Simulation summary

niobium carbide (space group Fm-3m, No. 225), Pd incorporated on the C sublattice | r2SCAN | Bader charge of Pd -1.02 e | magnetic moment of Pd 0 μB | relaxation volume 12.6 Å³ | shortest Pd-Nb distance 2.49 Å | shortest Pd-C distance 3.18 Å
AlMo3 (space group Pm-3n, No. 223), Pd incorporated on the Al sublattice | r2SCAN | Bader charge of Pd -0.97 e | magnetic moment of Pd 0 μB | relaxation volume 1.4 Å³ | shortest Pd-Mo distance 2.77 Å